DFT results

Calculations on a (111)-oriented film of Li2Te (≈11 Å thick, Li → In substitution at the outermost Li sites) with SCAN yield a calculated band gap of 1.95 eV. With DFT (r2SCAN), we obtain for a two-dimensional structure of In5AlTe6 a calculated band gap of 1.92 eV. Calculations on the (11-20) rhombohedral RbKH2 surface (R-3m) (thickness t = 4.1 Å) with HSE06+D3(BJ) yield a calculated band gap of 3.29 eV. With hybrid DFT (HSE06), we obtain for a two-dimensional structure of CrBr2Cl a calculated band gap of 3.23 eV. Calculations on a two-dimensional structure of monoclinic HfSn2SSe5 (Cm) (layer count 2) with HSE06@PBE yield a calculated band gap of 0.92 eV. Calculations on the (11-20) rhombohedral Bi surface (R-3m) (thickness t = 13.7 Å) with DFT-LDA yield a calculated band gap of 0.00 eV. When bulk Bi (R-3m) is measured, the smallest direct gap is 0.01 eV (0 K, L-point gap of a semimetal, indirect band overlap). Calculations on the (0001) hcp Cd surface (thickness t = 13.2 Å) with PW91 yield a calculated band gap of 0.00 eV. In the lab, bulk Cd (P63/mmc) shows a band gap of 0 eV (a metal, no gap). With DFT (PBEsol), we obtain for a (0001)-oriented film of Co (≈8 Å thick, Co → Cu substitution at the outermost Co sites) a calculated band gap of 0.00 eV.